Simulation summary

| compound | symmetry | case | method | remark | result |
|---|---|---|---|---|---|
| Nb1 P2 Ta1 | No. 44 | under uniaxial strain of +1.5% in the [010] direction | DFT (r2SCAN) | - | maximum distance from P to its first-shell neighbors 2.548 Å; ⟨ε⊥⟩ -0.474 % |
| As1 Ga1 In1 N1 | No. 160 | (112̄0) plane strained biaxially by +1% | DFT-PBEsol | - | electronic DOS in a window of about ±0.2 eV centered on the Fermi energy 0.333 states/eV per atom; average in-plane stress (σxx + σyy)/2 (tensile > 0) 1.164 GPa |
| Al2 C1 Th1 | No. 166 | - | DFT-PBEsol | doubtful: it relaxed to a cell whose proportions differ from the given one's by over 8% | formation energy from the elements 0.2 eV/atom |
| Ti4NiP | P4/mcc | -0.75% biaxial strain in the (100) plane | revPBE | - | electronic DOS in a window of about ±0.4 eV centered on the Fermi energy 1.012 states/eV per atom |
| Pb4SeSTe2 | P2/m | - | DFT-PBE | doubtful | electron band mass 0.12 m_0 |
| Al1 As1 B2 P2 | No. 156 | under uniaxial strain of -1.2% in the [0001] direction | GW (G0W0 from PBE) | - | calculated min. direct gap 2.288 eV |
| double perovskite Ca₂CoReO₆ | - | - | PBE+U | - | unit-cell edge length a 5.406 Å; b lattice parameter 5.644 Å; c lattice constant 9.434 Å; cell angle beta (conventional cell) 124.7 ° |
| O3 Si1 Zn1 | No. 62 | - | DFT-PBEsol | - | orientationally averaged effective hole mass (harmonic average) 1.971 m_0; GH 147.0 GPa; Hill-averaged Young's modulus 372.0 GPa; E − E(Cm) -99.33 meV per atom; Hill-averaged Poisson ratio 0.265 |